## InGaZnO$_{4}$ quenched into the amorphous state at 3 K ps⁻¹, Ga atom (bonded to 4 O; 2.98 Å from the defect) at an O vacancy holding one H (charge -1; as H on metal; the missing O was bonded to 2 In, 1 Ga and 1 Zn; nearest metals In at 1.3 Å, In at 2.1 Å, Ga at 2.3 Å, Zn at 2.7 Å and Ga at 3.4 Å)
r²SCAN results
remark: such values missed their lab check; a learned potential made the glass; metals trap two of the electrons, and in HSE06 such forms are almost never as stable as charge +1
quadrupole coupling C_Q of ⁷¹Ga: -22.1 MHz
field-gradient asymmetry η: 0.59

## a-InGaO (In:Ga = 2:1), Ga atom (bonded to 6 O at 1.94 to 2.11 Å), pristine, quenched model 2
LAK on r²SCAN geometries results
remark: such values missed their lab check; a learned potential made the glass
quadrupole coupling C_Q of ⁷¹Ga: 17.6 MHz

## a-In–Ga–Zn–O with cation ratio In:Ga:Zn = 1:2:1, Ga atom (bonded to 5 O; 3.16 Å from the defect) at interstitial H (charge -1; as H on metal; nearest metals Ga at 1.7 Å, Zn at 1.7 Å, Ga at 2.5 Å, Zn at 2.7 Å and Ga at 3.0 Å)
HSE06 on r²SCAN geometries results
remark: such values missed their lab check; a learned potential made the glass; usually not the lowest form at this charge; includes a lasting rearrangement of the glass
quadrupole coupling C_Q of ⁷¹Ga: 17.2 MHz

## non-crystalline Ga$_{2}$O$_{3}$, Ga atom (bonded to 5 O; 3.90 Å from the defect) at an O vacancy holding one H (charge -1; as H on metal; the missing O was bonded to 3 Ga; nearest metals Ga at 1.7 Å, Ga at 1.9 Å, Ga at 2.3 Å, Ga at 3.4 Å and Ga at 3.6 Å)
LAK on r²SCAN geometries results
remark: such values missed their lab check; a learned potential made the glass; metals trap two of the electrons, and in HSE06 such forms are almost never as stable as charge +1
quadrupole coupling C_Q of ⁷¹Ga: -24.6 MHz

## a-In–Ga–Zn–O with cation ratio In:Ga:Zn = 2:1:2, Ga atom (bonded to 5 O; 3.55 Å from the defect) at an O vacancy holding one H (charge +1; as H on metal; the missing O was bonded to 1 In, 1 Ga and 1 Zn; nearest metals Ga at 1.8 Å, Zn at 1.9 Å, In at 2.2 Å, In at 3.5 Å and Ga at 3.5 Å)
HSE06 on r²SCAN geometries results
remark: such values missed their lab check; a learned potential made the glass
quadrupole coupling C_Q of ⁷¹Ga: 16.4 MHz

## a-In–Ga–Zn–O with cation ratio In:Ga:Zn = 1:3:6, Ga atom (bonded to 4 O; 2.98 Å from the defect) at interstitial H (charge -1; as a hydroxyl; nearest metals Zn at 2.5 Å, Zn at 2.6 Å, In at 2.7 Å, Ga at 3.0 Å and Zn at 3.0 Å)
r²SCAN results
remark: such values missed their lab check; a learned potential made the glass; it may ionize in a larger cell; metals trap two of the electrons, and in HSE06 such forms are almost never as stable as charge +1; includes a lasting rearrangement of the glass
quadrupole coupling C_Q of ⁷¹Ga: 19.5 MHz
field-gradient asymmetry η: 0.34

## a-In–Ga–Zn–O with cation ratio In:Ga:Zn = 2:2:1, Ga atom (bonded to 4 O at 1.82 to 1.88 Å), pristine, quenched model 1
HSE06 on r²SCAN geometries results
remark: such values missed their lab check; a learned potential made the glass
quadrupole coupling C_Q of ⁷¹Ga: 13.3 MHz

## amorphous In-Ga-Zn oxide (In:Ga:Zn = 1:4:1), Ga atom (bonded to 6 O; 3.44 Å from the defect) at interstitial H (charge +1; as a hydroxyl; nearest metals In at 2.4 Å, Ga at 2.5 Å, Ga at 2.6 Å, Ga at 2.8 Å and Ga at 3.0 Å)
HSE06 on r²SCAN geometries results
remark: such values missed their lab check; a learned potential made the glass; the sign means little, as η is near 1
quadrupole coupling C_Q of ⁷¹Ga: 12.3 MHz

## a-In–Ga–Zn–O with cation ratio In:Ga:Zn = 3:1:1, Ga atom (bonded to 5 O at 1.88 to 1.99 Å), pristine, quenched model 2
r²SCAN with semicore states results
remark: such values missed their lab check; a learned potential made the glass
quadrupole coupling C_Q of ⁷¹Ga: 19.4 MHz

## a-InGaO (In:Ga = 1:5), Ga atom (bonded to 5 O; to 4 O without the defect; 3.24 Å from the defect) at an O vacancy (charge +2; the missing O was bonded to 3 Ga; nearest metals Ga at 2.0 Å, Ga at 2.2 Å, Ga at 2.3 Å, Ga at 3.2 Å and Ga at 3.9 Å)
r²SCAN results
remark: such values missed their lab check; a learned potential made the glass; the sign means little, as η is near 1
quadrupole coupling C_Q of ⁷¹Ga: -18.6 MHz
field-gradient asymmetry η: 0.93

## a-In–Ga–Zn–O with cation ratio In:Ga:Zn = 1:3:2, Ga atom (bonded to 4 O; 3.15 Å from the defect) at interstitial H (charge -1; as H on metal; nearest metals In at 1.8 Å, Zn at 2.2 Å, Zn at 2.9 Å, Zn at 2.9 Å and Ga at 3.1 Å)
HSE06 on r²SCAN geometries results
remark: such values missed their lab check; a learned potential made the glass; usually not the lowest form at this charge; includes a lasting rearrangement of the glass
quadrupole coupling C_Q of ⁷¹Ga: 18.0 MHz

## a-In–Ga–Zn–O with cation ratio In:Ga:Zn = 1:1:2, Ga atom (bonded to 4 O at 1.82 to 1.91 Å), pristine, quenched model 4
HSE06 on r²SCAN geometries results
remark: such values missed their lab check; a learned potential made the glass
quadrupole coupling C_Q of ⁷¹Ga: 19.9 MHz

## a-GaZnO (Ga:Zn = 1:5), Ga atom (bonded to 4 O; 2.66 Å from the defect) at an O vacancy (charge +2; the missing O was bonded to 1 Ga and 3 Zn; nearest metals Zn at 2.3 Å, Zn at 2.4 Å, Ga at 2.7 Å, Zn at 2.7 Å and Zn at 3.2 Å)
LAK on r²SCAN geometries results
remark: such values missed their lab check; a learned potential made the glass
quadrupole coupling C_Q of ⁷¹Ga: 22.4 MHz